Computed values

Crystal, Symmetry, System, Functional, Result
Cl1 O3 Sc1 Sr2, "P4/nmm, no. 129", -, r2SCAN+rVV10, electron DOS mass 0.76 m₀; electron effective mass in the lightest direction 0.44 m₀; maximum directional electron effective mass 2.13 m₀; interband spacing to the next-higher band at the electron band edge 0.04 eV; valence-band DOS effective mass 3.67 m₀; effective hole mass m_h* along the direction of smallest mass 1.17 m₀
Li1 O6 Sb1 Sr3, "R-3c, no. 167", element: Sb, "r2SCAN, harmonic", "r2SCAN-calculated lowest optical vibrational frequency at Γ (minus sign for imaginary modes) 101 cm^-1; r2SCAN wavenumber of the highest optical mode at Γ excluding the non-analytical term 672 cm^-1; minimum r2SCAN phonon frequency at cell-doubling zone-boundary points (negative if imaginary) 55 cm^-1; largest-magnitude imaginary frequency in the r2SCAN phonon spectrum (shown as negative, 0 if none) 0 cm^-1; ω_max (r2SCAN) 680 cm^-1; first moment of the normalized r2SCAN phonon density of states 295 cm^-1"